TiTaSi (131) surface (space group Fddd) by r2SCAN meta-GGA -> work function 4.39 eV
DyPt₂Si₂ (space group I4/mmm), (102) surface plane by r2SCAN meta-GGA -> work function 4.06 eV
Sc$_3$MgC$_4$ (112) surface (space group Immm) by r2SCAN meta-GGA -> work function 3.41 eV
Cu$_3$Ti$_3$S$_8$ (0001) surface (space group R$\bar{3}$m) by r2SCAN meta-GGA -> work function 5.26 eV
LaTi2Ir2 (space group I4/mmm), (105) surface by r2SCAN meta-GGA -> work function 3.20 eV
marcasite-type OsP$_2$ (101) surface by r2SCAN meta-GGA -> work function 5.06 eV
ScCdIn$_2$ (111) surface (space group P4/mmm) by r2SCAN+rVV10 -> work function 4.15 eV
SrPt$_2$B (10$\bar{1}$1) surface (space group P6$_2$22) by r2SCAN meta-GGA -> work function 2.52 eV
Sr$_3$Ti$_2$O$_6$ (001) surface (space group I4/mmm) by r2SCAN meta-GGA -> work function 1.74 eV
V$_8$MoTc$_2$ (310) surface (space group C2/m) by r2SCAN meta-GGA -> work function 4.11 eV
TiCoPt (space group P4/nmm), (110) surface by r2SCAN meta-GGA -> work function 4.50 eV
Ti5AlSb2 (space group I4/mcm), (101) surface by r2SCAN meta-GGA -> work function 3.86 eV
HfTiRu$_2$ (110) surface (space group P4/mmm) by r2SCAN meta-GGA -> work function 4.39 eV
PaN (space group Fm-3m), (100) surface by DFT (PBEsol) -> work function 2.37 eV
C14 Laves phase ScTc$_2$ (10$\bar{1}$0) surface by r2SCAN meta-GGA -> work function 3.67 eV
CaIrSn$_2$ (010) surface (space group Cmcm) by r2SCAN meta-GGA -> work function 3.02 eV
Fe5AlSi4 (space group P4/mmm), (110) surface, no spin by r2SCAN meta-GGA -> work function 4.89 eV
Nb$_4$V$_2$Si$_5$ (110) surface (space group Ibam) by r2SCAN meta-GGA -> work function 4.97 eV
CoSeS (space group P213), (201) surface by r2SCAN meta-GGA -> work function 5.16 eV
Heusler Pd$_2$MnSn (111) surface by r2SCAN meta-GGA -> work function 3.84 eV
SrCu$_2$Ga (0001) surface (space group R$\bar{3}$m) by r2SCAN meta-GGA -> work function 2.47 eV
B2 ScAl (110) surface by r2SCAN meta-GGA -> work function 3.74 eV
NdTh (01$\bar{1}$2) surface (space group R$\bar{3}$m) by r2SCAN meta-GGA -> work function 3.50 eV
CaB$_4$ (101) surface (space group P4/mbm) by r2SCAN meta-GGA -> work function 4.05 eV